r²SCAN run on a-InGaZnO4 (cooling rate 270 K/ps), O atom (of a hydroxyl; neighbours Ga at 2.02 Å (which has 5 O), Zn at 2.07 Å (5 O), In at 2.23 Å (5 O); H at 0.974 Å; 0.97 Å from the defect) at interstitial H (charge +1; as a hydroxyl; nearest metals Zn at 2.6 Å, Ga at 2.7 Å, In at 2.7 Å, Zn at 2.7 Å and Zn at 2.8 Å) (remark: such values missed their lab check; a learned potential made the glass) finished: oxygen-17 quadrupolar coupling C_Q = -6.04 MHz, asymmetry η_Q of the quadrupole coupling tensor = 0.40